DFT results

Sr2Mg6Sn3 (P31m), neutral Sn-on-Mg antisite (10-fold site), 33-atom cell, from the pure elements | PET-OMAD-S (machine-learned potential) | energy of formation -0.38 eV
MgRu<sub>2</sub>Ge<sub>2</sub> (P4/mbm), neutral Mg-on-Ge antisite, 30-atom host supercell | HSE06 | mean density of states in a window of roughly ±0.4 eV centred on E<sub>F</sub> 0.296 states/eV per atom
SnGe3Si10 (R3m) | r2SCAN | mean density of states in a window of roughly ±0.4 eV centred on E<sub>F</sub> 0.073 states/eV per atom
Hf5NbRu6 (Immm), (001) surface, 13.6 Å film | PBEsol | mean density of states in a window of roughly ±0.2 eV centred on E<sub>F</sub> 0.551 states/eV per atom
SrGa5 (P6/mmm), (11-20) surface, 6.8 Å film | HSEsol (remark: doubtful: it includes the strain energy of another functional's geometry) | surface formation energy 0.66 J m⁻²
HfSnS<sub>2</sub>Se<sub>2</sub> (P2/m) | rev-vdW-DF2 | mean density of states in a window of roughly ±0.4 eV centred on E<sub>F</sub> 0.256 states/eV per atom
Pt<sub>5</sub>In<sub>2</sub> (Cccm) | r2SCAN | mean density of states in a window of roughly ±0.4 eV centred on E<sub>F</sub> 0.474 states/eV per atom
Ba<sub>5</sub>CaSi<sub>12</sub> (Cm), close dopant pair | HSE06 (remark: doubtful: it includes the strain energy of another functional's geometry) | E<sub>int</sub> of the pair (< 0 for attraction) -0.425 eV